Calculated properties

Formula & System & Method & Vertical displacement of MoF at 10.24 fs [Å] & Vertical displacement of MoF at 22.61 fs [Å] & Vertical displacement of MoF at 40.31 fs [Å] & Vertical displacement of MoF at 54.83 fs [Å] & Vertical displacement of MoF at 73.6 fs [Å] & Vertical displacement of MoF at 91.1 fs [Å] \\
\hline
one-layer MoS$_{2}$ with 1.4 S atoms per nm² replaced by F & recoil ejection of MoF from the surface, Mo at z$_{top}$ − 1.58 Å (z$_{top}$ = highest atom), MoF kicked as one unit along the outward normal with its shared ligands, bonded to the surface via 5 Mo-S and 2 F-Mo, A = 1.40 nm², T = 0 K, 15.72 eV recoil, single trajectory & r2SCAN molecular dynamics & 0.51 & 1.01 & 1.57 & 2.01 & 2.56 & 3.05 \\